According to PBEsol, a (0001) film of ScZr3In3 (about 12 Å thick (on the ordered crystal's own axes), with Al for the outermost In) has an average nearest-neighbor distance ⟨dNN⟩ of 2.942 Å, a separation of the outermost nuclei along the surface normal of 9.704 Å and a distance from a substituent to the closest unsubstituted atom of the slab of 2.884 Å.

At the rVV10 level, ordered Al0.5Ga0.5SI (space group Pc) shows an orientationally averaged effective hole mass (harmonic average) of 0.782 m_0, a Hill-averaged shear modulus GH of 12.66 GPa, an E_VRH of 31.68 GPa, a highest Gamma-point phonon wavenumber of the calculated cell of 406.0 cm⁻¹, an alloy formation enthalpy from the Pmn21 parent compounds GaSI and AlSI of 1.000 meV per atom and a polycrystalline Poisson's ratio ν (Hill average) of 0.251.

At the SOGGA level, ordered Hf2.5Ti0.5Si2 (space group P4/m) shows a formation energy per atom of -0.92 eV atom⁻¹.

At the PBEsol level, Rb2NbI6 (space group Fm-3m) shows a volume per atom of 39.4 Å³/atom.